## baddeleyite (ZrO₂), tungsten at the zirconium position, charge -1, spin 3/2, about C1 symmetry, nucleus: Zr with 7 O at 2.05 to 2.27 Å, 3.18 Å from the atom with the most spin
DD-PBE0 on HSE06 geometries results
remark: not checked against measurements
quadrupole coupling eQVzz/h of ⁹¹Zr: -20.3 MHz